First-principles data

At the DFT (r2SCAN) level, an O atom (bonded to 1 In, 1 Ga and 1 Zn; 3.98 Å from the defect) at interstitial H (charge +1; as a hydroxyl; nearest metals Zn at 2.5 Å, In at 2.6 Å, Zn at 2.6 Å, Ga at 2.7 Å and Zn at 2.9 Å) in underdense amorphous InGaZnO4 of density 5.53 g/cm³ (remark: not checked against measurements; a learned potential made the glass; the structure isn't a minimum in HSE06; includes a lasting rearrangement of the glass; without the cell's charged background, about 0.2 eV higher per unit of positive charge; with the core hole its sign may differ) shows an O 1s BE shift (initial state only) vs. mean O BE of the defect-free film of -0.38 eV and an O 1s binding energy shift in the initial-state approximation, relative to the same atom without the defect of 0.06 eV.